Relaxed structures from a DFT study of Zr on Si's site at the 90° Shockley partial in Si (Fd-3m)

They can include metastable forms and reference structures, such as a clean host or a free molecule. Learned potentials proposed many of the starting structures, and made any amorphous part.

The defect in the dipole's cell (Si575Zr, charge +1), relaxed in r2SCAN:
576
Lattice="18.8602 -18.9094 0.0129 21.0645 18.9094 -0.0214 0 0 15.3992" pbc="T T T"
Si 19.639 -16.152 0.031
Si 21.829 -15.355 0.027
Si 15.066 -12.992 0.024
Si 21.73 -12.999 0.016
Si 17.29 -12.203 0.023
Si 23.915 -12.179 0.011
Si 10.551 -9.865 0.023
Si 17.259 -9.835 0.015
Si 23.877 -9.843 0.003
Si 19.485 -9.053 0.01
Si 19.516 -6.69 0.007
Si 28.28 -6.017 -0.002
Si 8.261 -5.885 0.014
Si 15.069 -5.894 0.005
Si 21.744 -5.903 -0.001
Si 34.792 -3.606 0.023
Si 8.186 -3.512 0.004
Si 15.168 -3.528 0.002
Si 21.852 -3.541 -0.003
Si 30.383 -3.006 0.028
Si 3.681 -2.759 0.029
Si 17.441 -2.755 -0.002
Si 17.743 -0.405 0.006
Si 36.661 -0.424 0.024
Si 1.09 0.397 0.05
Si 20.266 2.749 -0.003
Si 33.998 2.72 0.034
Si 7.343 2.789 0.004
Si 13.749 2.894 0.012
Si 29.345 3.429 0.024
Si 22.516 3.541 -0.005
Si 15.957 3.606 0
Si 36.219 3.55 0.017
Si 29.366 5.826 0.018
Si 16.018 5.942 0.003
Si 22.623 5.901 -0.003
Si 31.613 6.642 0.014
Si 18.228 6.712 -0.003
Si 24.867 6.674 0
Si 24.896 9.043 0.002
Si 18.248 9.06 0.003
Si 13.846 9.83 0.019
Si 20.457 9.849 -0.001
Si 27.13 9.826 0.014
Si 13.817 12.166 0.038
Si 20.421 12.207 0.003
Si 27.105 12.203 0.005
Si 16.007 12.959 0
Si 22.632 12.993 0.001
Si 22.534 15.353 0.006
Si 18.099 16.13 0.014
Si 3.354 -0.399 0.094
Si 7.634 0.426 0.078
Si 34.425 0.371 0.057
Si 13.351 0.613 0.259
Zr 31.719 -0.829 0.431
Si 11.139 0.616 1.255
Si 11.72 -3.425 1.808
Si 27.738 -0.452 1.842
Si 23.335 0.384 1.843
Si 10.581 2.867 1.759
Si 18.423 -12.984 1.946
Si 25.027 -12.958 1.922
Si 13.902 -12.249 1.95
Si 20.631 -12.198 1.94
Si 13.894 -9.858 1.935
Si 20.594 -9.841 1.933
Si 27.19 -9.814 1.899
Si 16.133 -9.059 1.942
Si 29.412 -9.082 1.917
Si 9.432 -9.041 1.947
Si 22.801 -9.046 1.93
Si 29.402 -6.757 1.916
Si 16.166 -6.682 1.94
Si 22.827 -6.694 1.925
Si 9.436 -6.637 1.934
Si 18.412 -5.905 1.933
Si 25.042 -5.917 1.913
Si 11.686 -5.824 1.872
Si 25.131 -3.562 1.915
Si 18.518 -3.541 1.933
Si 20.769 -2.751 1.919
Si 27.345 -2.793 1.938
Si 14.056 -2.7 1.906
Si 21.058 -0.399 1.9
Si 37.717 0.413 1.943
Si 23.633 2.735 1.903
Si 4.079 2.761 1.942
Si 16.971 2.756 1.929
Si 19.197 3.547 1.923
Si 25.929 3.479 1.896
Si 6.232 3.608 1.908
Si 12.715 3.73 1.916
Si 32.731 5.797 1.938
Si 19.3 5.903 1.923
Si 25.996 5.859 1.911
Si 12.736 6.037 1.924
Si 14.951 6.741 1.927
Si 21.525 6.696 1.92
Si 8.348 6.77 1.859
Si 28.269 9.026 1.937
Si 14.952 9.07 1.937
Si 21.558 9.057 1.925
Si 23.783 9.844 1.924
Si 17.152 9.853 1.926
Si 17.113 12.199 1.93
Si 23.757 12.21 1.929
Si 19.309 12.99 1.93
Si 25.98 13.007 1.93
Si 19.21 15.343 1.938
Si 21.398 16.145 1.931
Si 21.087 18.505 1.94
Si 16.324 -16.136 1.958
Si 18.528 -15.342 1.956
Si 31.59 -5.937 1.978
Si 31.52 -3.584 2.022
Si 4.834 -3.536 1.957
Si 33.742 -2.808 1.961
Si 7.059 -2.708 1.961
Si 14.531 -0.373 2.005
Si 4.484 0.414 2.013
Si 16.749 0.401 1.953
Si 30.425 2.572 1.974
Si 32.74 3.379 1.957
Si 28.256 6.625 1.954
Si 33.546 -0.453 2.149
Si 6.795 -0.341 2.113
Si 30.007 0.201 2.263
Si 11.235 -0.342 3.462
Si 26.567 0.34 3.715
Si 9.473 3.682 3.695
Si 26.09 -9.07 3.831
Si 26.091 -6.743 3.838
Si 12.791 -6.631 3.827
Si 28.306 -6.039 3.841
Si 21.743 -5.902 3.848
Si 28.329 -3.733 3.843
Si 21.846 -3.546 3.841
Si 24.071 -2.76 3.833
Si 10.658 -2.649 3.755
Si 24.33 -0.408 3.793
Si 20.278 2.749 3.843
Si 27.009 2.673 3.846
Si 13.688 2.783 3.822
Si 22.53 3.537 3.827
Si 15.904 3.554 3.848
Si 15.995 5.907 3.85
Si 22.633 5.902 3.838
Si 9.452 6.007 3.761
Si 18.21 6.691 3.845
Si 24.88 6.679 3.831
Si 11.645 6.774 3.844
Si 18.237 9.043 3.847
Si 11.638 9.095 3.847
Si 24.913 9.056 3.842
Si 20.447 9.838 3.85
Si 27.147 12.251 3.849
Si 19.649 -16.142 3.883
Si 21.837 -15.342 3.878
Si 15.083 -12.983 3.871
Si 21.735 -12.99 3.866
Si 17.303 -12.197 3.871
Si 23.929 -12.195 3.857
Si 10.548 -9.872 3.867
Si 23.889 -9.851 3.851
Si 17.267 -9.835 3.862
Si 19.49 -9.053 3.858
Si 12.776 -9.03 3.851
Si 19.52 -6.694 3.853
Si 15.052 -5.869 3.862
Si 8.322 -5.804 3.867
Si 34.804 -3.602 3.897
Si 15.127 -3.492 3.866
Si 8.31 -3.389 3.859
Si 3.658 -2.765 3.873
Si 17.42 -2.742 3.858
Si 3.337 -0.404 3.882
Si 17.726 -0.393 3.911
Si 36.752 -0.397 3.91
Si 1.105 0.407 3.87
Si 13.432 0.425 3.897
Si 19.998 0.396 3.855
Si 34.028 2.76 3.878
Si 7.298 2.891 3.859
Si 29.352 3.377 3.925
Si 36.246 3.567 3.862
Si 29.368 5.793 3.894
Si 31.61 6.633 3.861
Si 13.85 9.839 3.857
Si 27.151 9.858 3.851
Si 13.828 12.172 3.873
Si 20.414 12.195 3.854
Si 16.019 12.964 3.865
Si 22.622 12.986 3.852
Si 22.52 15.344 3.855
Si 18.11 16.145 3.867
Si 30.455 -2.847 4.011
Si 34.552 0.446 3.982
Si 7.704 0.601 4.129
Si 29.916 -0.597 4.526
Si 9.909 0.605 5.126
Si 27.703 -0.608 5.509
Si 10.449 2.85 5.627
Si 11.709 -3.434 5.739
Si 27.3 -2.89 5.747
Si 23.311 0.399 5.735
Si 25.887 3.516 5.747
Si 12.662 3.583 5.749
Si 8.359 6.747 5.71
Si 16.323 -16.139 5.818
Si 18.527 -15.345 5.812
Si 18.422 -12.986 5.8
Si 25.024 -12.945 5.795
Si 13.945 -12.198 5.795
Si 20.63 -12.202 5.793
Si 13.915 -9.824 5.776
Si 20.589 -9.846 5.785
Si 27.194 -9.829 5.752
Si 22.797 -9.057 5.775
Si 29.401 -9.065 5.783
Si 9.429 -9.048 5.79
Si 16.15 -9.043 5.785
Si 16.178 -6.676 5.778
Si 22.816 -6.71 5.773
Si 29.398 -6.742 5.787
Si 9.433 -6.647 5.788
Si 31.603 -5.996 5.824
Si 18.422 -5.903 5.776
Si 25.027 -5.941 5.762
Si 11.679 -5.831 5.764
Si 25.091 -3.606 5.761
Si 4.817 -3.55 5.789
Si 18.529 -3.544 5.772
Si 33.708 -2.791 5.807
Si 7.028 -2.708 5.777
Si 14.016 -2.695 5.814
Si 20.778 -2.749 5.767
Si 21.07 -0.4 5.769
Si 33.458 -0.426 5.821
Si 4.318 0.407 5.838
Si 16.591 0.406 5.835
Si 37.808 0.422 5.818
Si 16.959 2.749 5.773
Si 23.609 2.749 5.759
Si 4.081 2.772 5.792
Si 19.192 3.539 5.764
Si 32.866 3.525 5.815
Si 6.24 3.628 5.803
Si 12.706 5.929 5.754
Si 19.298 5.9 5.768
Si 25.979 5.884 5.762
Si 32.786 5.895 5.788
Si 14.916 6.703 5.77
Si 21.526 6.687 5.763
Si 28.235 6.651 5.786
Si 14.933 9.047 5.779
Si 21.557 9.049 5.77
Si 28.261 9.041 5.777
Si 17.144 9.821 5.773
Si 23.783 9.832 5.768
Si 17.121 12.165 5.777
Si 23.752 12.199 5.772
Si 19.311 12.983 5.782
Si 25.972 12.995 5.771
Si 19.217 15.34 5.788
Si 21.41 16.144 5.787
Si 21.173 18.515 5.808
Si 31.577 -3.674 5.874
Si 6.528 -0.374 5.891
Si 14.269 -0.334 5.941
Si 30.647 2.677 5.863
Si 31.257 0.374 6.16
Si 9.814 -0.375 7.312
Si 26.744 0.335 7.498
Si 10.409 -2.682 7.598
Si 24.435 -0.408 7.615
Si 27.022 2.693 7.644
Si 9.468 3.672 7.586
Si 9.443 5.995 7.637
Si 19.653 -16.145 7.74
Si 21.84 -15.345 7.731
Si 15.073 -12.989 7.726
Si 21.742 -12.987 7.719
Si 17.295 -12.198 7.725
Si 23.927 -12.161 7.712
Si 10.547 -9.859 7.72
Si 17.261 -9.832 7.715
Si 23.899 -9.818 7.703
Si 12.783 -9.048 7.702
Si 19.487 -9.05 7.71
Si 26.107 -9.039 7.677
Si 12.812 -6.664 7.677
Si 19.516 -6.688 7.706
Si 26.125 -6.699 7.686
Si 8.259 -5.883 7.712
Si 15.067 -5.893 7.704
Si 21.743 -5.901 7.698
Si 28.338 -5.933 7.705
Si 28.381 -3.587 7.708
Si 34.81 -3.632 7.704
Si 8.185 -3.51 7.703
Si 15.165 -3.527 7.7
Si 21.848 -3.541 7.695
Si 3.682 -2.76 7.734
Si 17.437 -2.753 7.696
Si 24.083 -2.753 7.68
Si 17.743 -0.404 7.702
Si 36.738 -0.408 7.719
Si 19.982 0.399 7.676
Si 34.525 0.374 7.716
Si 20.264 2.75 7.692
Si 34.021 2.712 7.743
Si 7.342 2.788 7.705
Si 13.749 2.893 7.709
Si 29.332 3.435 7.711
Si 22.514 3.541 7.685
Si 15.958 3.604 7.694
Si 36.232 3.555 7.727
Si 29.36 5.833 7.705
Si 16.019 5.94 7.693
Si 22.621 5.901 7.692
Si 11.648 6.736 7.674
Si 18.229 6.711 7.695
Si 24.865 6.674 7.69
Si 31.606 6.651 7.706
Si 24.894 9.043 7.697
Si 11.644 9.058 7.678
Si 18.249 9.06 7.702
Si 13.851 9.821 7.711
Si 20.459 9.846 7.698
Si 27.127 9.831 7.701
Si 13.827 12.153 7.736
Si 20.425 12.203 7.706
Si 27.103 12.206 7.699
Si 16.021 12.941 7.696
Si 22.635 12.99 7.703
Si 22.536 15.349 7.711
Si 18.108 16.135 7.711
Si 30.596 -2.855 7.835
Si 3.374 -0.399 7.813
Si 1.124 0.404 7.788
Si 7.63 0.425 7.78
Si 13.353 0.611 7.958
Si 31.142 -0.61 8.338
Si 11.14 0.613 8.953
Si 33.312 -0.609 9.445
Si 11.72 -3.422 9.507
Si 27.573 -0.427 9.532
Si 23.309 0.391 9.543
Si 10.582 2.863 9.457
Si 18.422 -12.986 9.647
Si 25.025 -12.962 9.622
Si 13.894 -12.252 9.646
Si 20.63 -12.198 9.64
Si 13.89 -9.859 9.634
Si 20.595 -9.841 9.632
Si 27.185 -9.825 9.597
Si 16.129 -9.06 9.641
Si 29.404 -9.104 9.613
Si 9.43 -9.035 9.644
Si 22.803 -9.044 9.628
Si 29.395 -6.785 9.613
Si 16.163 -6.684 9.639
Si 22.828 -6.692 9.622
Si 9.435 -6.633 9.633
Si 18.408 -5.906 9.631
Si 25.043 -5.912 9.61
Si 11.686 -5.82 9.571
Si 25.131 -3.559 9.608
Si 18.511 -3.541 9.63
Si 33.739 -2.899 9.646
Si 20.759 -2.75 9.614
Si 27.347 -2.787 9.629
Si 14.057 -2.698 9.606
Si 21.041 -0.398 9.599
Si 23.618 2.741 9.601
Si 4.082 2.759 9.646
Si 16.972 2.759 9.627
Si 32.724 3.389 9.642
Si 19.198 3.547 9.623
Si 25.909 3.493 9.591
Si 6.233 3.605 9.61
Si 12.716 3.726 9.614
Si 32.717 5.806 9.628
Si 19.3 5.904 9.623
Si 25.987 5.871 9.608
Si 12.738 6.032 9.621
Si 14.955 6.728 9.621
Si 21.526 6.694 9.62
Si 28.241 6.653 9.633
Si 8.344 6.762 9.557
Si 28.263 9.044 9.625
Si 14.959 9.053 9.627
Si 21.558 9.055 9.626
Si 17.154 9.847 9.628
Si 23.784 9.841 9.624
Si 17.116 12.193 9.634
Si 23.758 12.207 9.63
Si 19.31 12.987 9.631
Si 25.981 13.003 9.63
Si 19.204 15.34 9.639
Si 21.394 16.141 9.636
Si 16.326 -16.145 9.665
Si 18.529 -15.344 9.66
Si 31.59 -6.027 9.696
Si 4.835 -3.539 9.659
Si 7.059 -2.71 9.663
Si 14.535 -0.371 9.705
Si 4.492 0.413 9.729
Si 16.753 0.403 9.652
Si 37.704 0.402 9.674
Si 30.37 2.652 9.697
Si 21.08 18.501 9.663
Si 31.569 -3.704 9.764
Si 6.801 -0.343 9.82
Si 29.761 0.346 9.93
Si 11.238 -0.342 11.162
Si 26.505 0.368 11.445
Si 9.474 3.676 11.394
Si 23.885 -9.855 11.549
Si 26.085 -9.077 11.528
Si 12.775 -9.026 11.55
Si 19.513 -6.7 11.55
Si 26.083 -6.749 11.533
Si 12.792 -6.628 11.526
Si 28.299 -6.05 11.53
Si 21.735 -5.907 11.543
Si 28.322 -3.743 11.531
Si 21.833 -3.55 11.534
Si 24.054 -2.759 11.52
Si 10.66 -2.648 11.456
Si 24.287 -0.403 11.502
Si 36.543 -0.419 11.543
Si 34.22 0.344 11.471
Si 20.277 2.75 11.545
Si 33.976 2.715 11.549
Si 13.69 2.783 11.522
Si 22.528 3.538 11.533
Si 15.906 3.554 11.55
Si 22.633 5.903 11.541
Si 9.451 6 11.458
Si 18.211 6.69 11.548
Si 24.879 6.681 11.536
Si 11.644 6.763 11.542
Si 11.636 9.08 11.544
Si 24.913 9.057 11.544
Si 19.646 -16.148 11.586
Si 21.834 -15.346 11.579
Si 15.06 -13.009 11.567
Si 21.731 -12.994 11.566
Si 17.284 -12.214 11.568
Si 23.925 -12.199 11.556
Si 10.547 -9.864 11.565
Si 17.258 -9.848 11.56
Si 19.482 -9.062 11.555
Si 15.053 -5.867 11.562
Si 8.323 -5.805 11.569
Si 34.794 -3.61 11.602
Si 15.127 -3.49 11.567
Si 8.312 -3.391 11.56
Si 3.656 -2.77 11.576
Si 17.42 -2.741 11.559
Si 3.33 -0.41 11.592
Si 17.727 -0.39 11.615
Si 1.092 0.401 11.585
Si 13.435 0.426 11.597
Si 20 0.397 11.564
Si 26.973 2.703 11.551
Si 7.3 2.887 11.56
Si 29.29 3.482 11.608
Si 36.207 3.532 11.552
Si 15.996 5.907 11.552
Si 29.342 5.862 11.583
Si 31.605 6.644 11.557
Si 18.237 9.043 11.551
Si 13.86 9.789 11.556
Si 20.447 9.837 11.552
Si 27.151 9.859 11.553
Si 13.843 12.105 11.574
Si 20.412 12.194 11.556
Si 27.148 12.25 11.55
Si 16.011 12.953 11.569
Si 22.621 12.982 11.553
Si 22.517 15.34 11.557
Si 18.091 16.144 11.563
Si 30.463 -2.888 11.692
Si 7.712 0.599 11.831
Si 29.871 -0.631 12.09
Si 9.915 0.605 12.828
Si 27.695 -0.629 13.177
Si 10.452 2.85 13.328
Si 27.186 -9.841 13.448
Si 25.056 -3.617 13.445
Si 11.71 -3.434 13.44
Si 27.259 -2.91 13.417
Si 8.356 6.737 13.407
Si 16.292 -16.155 13.505
Si 18.504 -15.36 13.506
Si 18.407 -12.999 13.496
Si 25.02 -12.951 13.494
Si 13.939 -12.199 13.49
Si 20.617 -12.213 13.491
Si 20.579 -9.856 13.483
Si 13.914 -9.824 13.474
Si 22.787 -9.068 13.473
Si 29.394 -9.082 13.477
Si 9.43 -9.049 13.494
Si 16.149 -9.045 13.483
Si 29.382 -6.764 13.477
Si 16.179 -6.677 13.477
Si 22.803 -6.72 13.469
Si 9.435 -6.647 13.49
Si 31.6 -6.056 13.496
Si 25.011 -5.955 13.456
Si 18.422 -5.904 13.476
Si 11.681 -5.831 13.465
Si 4.819 -3.554 13.489
Si 18.53 -3.544 13.472
Si 20.78 -2.75 13.468
Si 33.662 -2.803 13.517
Si 7.029 -2.711 13.477
Si 14.018 -2.694 13.515
Si 21.073 -0.4 13.481
Si 33.324 -0.427 13.509
Si 4.324 0.405 13.535
Si 16.592 0.408 13.539
Si 23.317 0.399 13.463
Si 37.66 0.391 13.468
Si 4.08 2.769 13.491
Si 16.959 2.751 13.477
Si 23.606 2.751 13.468
Si 30.591 2.788 13.492
Si 19.193 3.539 13.468
Si 25.88 3.522 13.468
Si 32.849 3.525 13.491
Si 6.239 3.624 13.502
Si 12.664 3.584 13.45
Si 12.706 5.929 13.456
Si 19.299 5.9 13.471
Si 25.977 5.89 13.472
Si 32.782 5.896 13.483
Si 14.918 6.697 13.478
Si 21.527 6.687 13.467
Si 28.231 6.665 13.503
Si 14.936 9.038 13.492
Si 21.557 9.049 13.473
Si 28.259 9.049 13.486
Si 17.142 9.824 13.478
Si 23.783 9.831 13.472
Si 17.113 12.17 13.484
Si 23.752 12.197 13.474
Si 19.302 12.988 13.48
Si 25.974 12.991 13.474
Si 19.208 15.346 13.484
Si 21.399 16.145 13.484
Si 21.08 18.507 13.483
Si 31.546 -3.749 13.565
Si 6.531 -0.376 13.59
Si 14.269 -0.333 13.643
Si 31.013 0.494 13.721
Si 9.817 -0.375 15.012
Si 26.824 0.311 15.221
Si 10.41 -2.683 15.298
Si 24.485 -0.414 15.324
Si 27.041 2.679 15.346
Si 9.468 3.674 15.286
Si 9.442 5.997 15.337
Si 12.785 -9.05 15.402
Si 26.081 -9.078 15.375
Si 26.077 -6.752 15.383
Si 12.814 -6.665 15.377
Si 28.225 -3.705 15.391
Si 24.088 -2.754 15.383
Si 19.983 0.398 15.384
Si 11.647 6.74 15.376
Si 11.641 9.064 15.38
